Computed values

cubic CoSi$_2$ (#225), isolated 0.51 nm thick (111) slab, [1$\bar{2}$1] transport at 300 K, 5-atomic-layer slab with two Si-terminated surfaces, each cleaved 1.53 Å above the underlying Si layer by RPBE on rescaled r²SCAN geometries (remark: not checked against measurements) => ballistic conductance per unit width 5.86 G₀/nm, Sharvin conductance per unit area 0.876 ×10¹⁵ S/m², ballistic conductance per unit area relative to bulk 1.10, fraction of bulk conductivity at the same constant scattering time 0.935
tetragonal CuAl$_2$ (#140), isolated 0.75 nm thick (101) slab, 12-atomic-layer slab, both surfaces Al-terminated, unrelaxed spacing of 0.34 Å to the subsurface Cu layer, T = 300 K, transport along [010] by r2SCAN (remark: not checked against measurements) => ballistic conductance per unit width 6.49 G₀/nm, Sharvin conductance per unit area 0.672 ×10¹⁵ S/m², ballistic conductance per unit area relative to bulk 0.724, fraction of bulk conductivity at the same constant scattering time 0.486